{"formula": "SiO2 on (001)-oriented Si0.75Ge0.25 strained to match the silicon lattice", "case": "Si vacancy (charge -2; 4.8 Å into the Si0.75Ge0.25 from the interface; nearest its centre are Ge at 1.8 Å, Si at 2.1 Å and Si at 2.1 Å) in a stack", "xc": "PBEsol on HSE06 geometries", "remark": "atoms' shifts narrowly missed their lab check; one small model of the interface; the alloy is an ordered stand-in", "defect-induced initial-state Ge 2p binding-energy shift for one atom 3.7 Å from the defect center (lower-valued of 2 site types at that distance) [eV]": -0.68, "initial-state Ge 2p BE shift due to the defect for the atom with the higher of 2 distinct values 3.7 Å from its center [eV]": -0.52, "defect-induced Si 2p BE shift in the initial-state approximation (one atom, 3.7 Å from the defect center) [eV]": -0.62, "initial-state ΔBE(Si 2p) due to the defect (avg. of 2 atoms, lower ΔBE of 2 site types 3.8 Å from defect center) [eV]": -0.64, "initial-state Si 2p BE shift due to the defect for the atom with the higher of 2 distinct values 3.8 Å from its center [eV]": -0.53, "defect-induced Si 2p BE shift in the initial-state approximation (one atom, 3.9 Å from the defect center) [eV]": -0.66}